DFT results

rev-vdW-DF2 predicts that the reaction Al(Me-amd)* → Al* + Me-amd* on Al/Ru-terminated RuAl(110) (Me-amd: N,N'-dimethylacetamidinate) (remark: DFT didn't follow the whole path) has a dTS(Al-N), breaking bond of 2.87 Å, a modulus of the imaginary harmonic frequency of the transition structure on a rigid slab of 123 1/cm, a q_Bader(ads) at the TS of 0.05 e and a zero-point energy contribution to the forward activation barrier of -0.04 eV.